Calculated properties

When the neutral Pd vacancy (V_Pd) (site 5 of 7) in Pd14CuBi (Amm2) (32-atom host supercell, chemical potentials taken from the elemental phases) is calculated with DFT-HSE06 (remark: doubtful: it includes the strain energy of another functional's geometry), the E_form is 1.32 eV.
When a (010)-cut slab of Ca2PbSnO6 (thickness t ≈ 12 Å (ordered-cell indices), S substitution at the outermost O sites) is calculated with HSE12, the electron affinity (EA) is 5.32 eV.
When a neutral N interstitial in TiV3C2P2 (P3m1) (32-atom cell) is calculated with r2SCAN+D3(BJ), the average DOS within approximately ±0.4 eV of the Fermi level is 0.413 states/eV per atom.
When a neutral W-on-Nb antisite defect (W_Nb) in ZrNbW2N4 (P-6m2) (supercell of 32 atoms) is calculated with HISS, the average DOS within approximately ±0.4 eV of the Fermi level is 0.229 states/eV per atom.
We ran DFT-r2SCAN on the neutral O vacancy (V_O) (next to 3 Cr and 2 Mg) in CaTi2O4-type magnesium chromite (supercell of 42 atoms) (remark: not the ground state) and found that its net μ_spin per cell is 36 Bohr magnetons and its maximum atom-resolved spin moment is 2.571 Bohr magnetons.
When Nb5VIrAu (Pmm2) is calculated with SOGGA, the average DOS within approximately ±0.4 eV of the Fermi level is 0.962 states/eV per atom and the mixing enthalpy with respect to Pm-3 V6IrAu and Pm-3 Nb6IrAu is 27.33 meV/atom.
We ran PET-MAD-S 1.6 (machine-learned potential) on a (100) slab of platinum monoboride (PtB) (I4/mmm) (7.6 Å thick film) and found that its surface energy σ is 2.16 J m⁻².
We ran DFT (LDA) on the neutral Br vacancy (V_Br) in cesium strontium bromide (CsSrBr3) (R-3) (30-atom host supercell, chemical potentials taken from the elemental phases) (remark: doubtful: it includes the strain energy of another functional's geometry) and found that its E_form is 5.13 eV.
We ran DFT-r2SCAN on V2MoFe(110) surface (Fm-3m) (8.3 Å thick film) and found that its surface energy σ is 3.09 J m⁻².
When VCr3 (P4/mmm) is calculated with DFT (LDA), the average DOS within approximately ±0.4 eV of the Fermi level is 0.631 states/eV per atom.
We ran GAM on Co at the Ni position (Co_Ni) in Ba3CaNi (R-3m) (substituted fraction x = 1/7) and found that its average DOS within approximately ±0.4 eV of the Fermi level is 1.050 states/eV per atom.
We ran HISS on Nb2Rh(101) surface (I4/mcm) (4.0 Å thick film) (remark: doubtful: it includes the strain energy of another functional's geometry) and found that its surface energy σ is 2.48 J m⁻².